First-principles data

WC run on CaIrO3-type magnesium metagermanate (remark: doubtful: it includes the strain energy of another functional's geometry) finished: formation enthalpy = -2.1 eV/atom; vs experiment: MgGeO3 (phase not stated): formation enthalpy -1208.3 kJ/mol (298 K)
hybrid DFT (HSE06) run on MgPd₂Ga (Cmcm, orthorhombic) finished: formation enthalpy = -0.9 eV/atom